DFT results

r²SCAN run on Ag2NiMg5 [Pbam] finished: Drude plasma frequency = 6.25 eV, r.m.s. Fermi speed = 8.55 ×10⁵ m/s, ρ0λ product = 11.3 ×10⁻¹⁶ Ω m², plasma frequency along the direction where it is lowest = 6.07 eV, maximum plasma frequency = 6.38 eV, best-axis ρλ = 11.1 ×10⁻¹⁶ Ω m²
r2SCAN+rVV10 run on GaAgSiSe4 [I-4] finished: hole effective mass in the ab plane = 0.91 m0, mh* along c = 1.7 m0
r²SCAN run on Al2La3Sr [Pmc21] finished: shortest La–Al distance = 3.17 Å, shortest Sr–Al distance = 3.46 Å
HSE run on TiAl2I4Br4 [C2/m] finished: largest unsigned sphere-projected magnetic moment among titanium sites = 1.62 μ_B
HSE run on MoPb2NaF8 [P2/m] finished: calculated band gap = 3.49 eV
r2SCAN+rVV10 run on Np3ScCs4S8 [R-3m] finished: electron eff. mass (ab plane) = 0.38 m0, electron effective mass me* along the c direction = 0.68 m0
HSE run on UBa2K2S6 [C2/m] finished: calculated Eg (direct) = 2.37 eV, calculated E_gap with SO coupling = 2.15 eV, calculated smallest direct gap including spin–orbit coupling (SOC) = 2.17 eV
r²SCAN run on Co3FeLa2Si4 [P-4m2] finished: shortest Co–Si distance = 2.30 Å, shortest Fe–Si distance = 2.31 Å, shortest La–Si distance = 3.18 Å
HSE run on CrMnTl2F6 [I4/mmm] finished: largest unsigned sphere-projected magnetic moment among manganese sites = 4.22 μ_B, largest unsigned sphere-projected magnetic moment among chromium sites = 3.14 μ_B
r2SCAN+rVV10 run on LiSc3Br8 [R-3m] finished: cell volume per atom = 26.7 Å3/atom
r²SCAN run on CePd6Cd [P4/mmm] finished: E_form = -0.62 eV atom⁻¹
HSE run on C12H12ClFN2O3 [P-1] finished: calculated Eg (direct) = 2.98 eV, calculated E_gap with SO coupling = 2.87 eV